Computed values

In2GaAlAs2P2 [Cm], 2 + 2 superlattice by GFN1-xTB (tight binding) => volume 24 Å³ per atom